First-principles data

## amorphous In-Zn oxide (In:Zn = 5:1), O atom (bonded to 4 In; 3.46 Å from the defect) at an O vacancy (charge +2; the missing O was bonded to 3 In; nearest metals In at 2.3 Å, In at 2.5 Å, In at 2.8 Å, In at 3.2 Å and In at 3.2 Å)
r²SCAN results
remark: not checked against measurements; a learned potential made the glass; without the cell's charged background, about 0.2 eV higher per unit of positive charge; with the core hole its sign may differ
initial-state chemical shift of the O 1s binding energy from its mean in the defect-free film: 0.26 eV
initial-state chemical shift of the O 1s XPS binding energy from the same atom's defect-free value: 0.07 eV

## amorphous InGaZnO4 cooled from the melt at 3 K/ps, O atom (bonded to 3 Ga; 2.94 Å from the defect) at an O vacancy (charge +2; the missing O was bonded to 3 Ga; nearest metals Ga at 1.6 Å, Ga at 2.1 Å, Ga at 2.7 Å, Ga at 2.7 Å and In at 3.2 Å)
r²SCAN results
remark: not checked against measurements; a learned potential made the glass; includes a lasting rearrangement of the glass; without the cell's charged background, about 0.2 eV higher per unit of positive charge; with the core hole its sign may differ
initial-state chemical shift of the O 1s binding energy from its mean in the defect-free film: 0.25 eV
initial-state chemical shift of the O 1s XPS binding energy from the same atom's defect-free value: 0.04 eV